DFT results

Calculations on Ba2AuIn7 (space group P-4m2) with r²SCAN yield an electronic density of states N(EF) with SO coupling of 0.35 per eV per atom.